Computed values

Q: What does ωB97X-D3(BJ) give for gaseous SbO2F (name: fluorodioxoantimony)?
A: The Sb-O distance (center to ligand) is 1.779 Å, the Sb-F distance is 1.883 Å, the F-Sb-O angle is 108 degrees and the O-Sb-O angle is 143 degrees.

Q: What does ωB97X-D3(BJ) give for gaseous Sb(OEt) (name: ethoxoantimony)?
A: The Sb-O distance is 1.955 Å.

Task: estimate the B3LYP-D4/C-PCM result for the second intermediate in the aqueous cleavage of the Sb-O bond of Sb(OH)2-OSb(OH)2 (a cluster model of the native oxide of a III-V compound of Sb) by HF with H3O⁺ (3 further explicit waters, etchant at 1 mol/L, its parts already together, associative path; at this point: adduct).
Answer: Sb-O distance (bond to the leaving group) 2.093 Å, Sb-F distance (new bond) 2.112 Å and angle between the new bond and the bond to the leaving group 85 degrees

Task: estimate the B3LYP-D4/C-PCM result for the third transition state in the aqueous cleavage of the Sb-O bond of Sb(OH)2-OSb(OH)2 (a cluster model of the native oxide of a III-V compound of Sb) by water (3 further explicit waters, in pure water, associative path; at this point: 2 H transfers).
Answer: Sb-O distance (bond to the leaving group) 2.297 Å and magnitude of the imaginary frequency 768 cm-1

Task: estimate the B3LYP-D4/C-PCM result for the third intermediate in the aqueous cleavage of the Sb-O bond of Sb(OH)2-OSb(OH)2 (a cluster model of the native oxide of a III-V compound of Sb) by F⁻ (3 further explicit waters, etchant at 1 mol/L, associative path; at this point: adduct).
Answer: Sb-O distance (bond to the leaving group) 2.560 Å, Sb-F distance (new bond) 2.103 Å and angle between the new bond and the bond to the leaving group 172 degrees

Task: estimate the ωB97X-D3(BJ) result for gaseous Sb(OMe)⁻ (doublet, anion of: methoxoantimony).
Answer: Sb-O distance 2.043 Å

Q: What does B3LYP-D4/C-PCM give for the third transition state in the aqueous cleavage of the Sb-O bond of Sb(OH)2-OSb(OH)2 (a cluster model of the native oxide of a III-V compound of Sb) by F⁻ (3 further explicit waters, etchant at 1 mol/L, associative path; at this point: H transfer)?
A: The Sb-O distance (bond to the leaving group) is 2.546 Å and the magnitude of the imaginary frequency is 779 cm-1.

Q: What does ωB97X-D3(BJ) give for gaseous SbOBr3⁺ (doublet, cation of: tribromooxoantimony)?
A: The Sb-O distance is 1.929 Å, the Sb-Br distance (center to ligand) is 2.369 Å, the smallest Br-Sb-Br angle is 111 degrees, the largest Br-Sb-Br angle is 113 degrees, the smallest Br-Sb-O angle is 102 degrees and the largest Br-Sb-O angle is 109 degrees.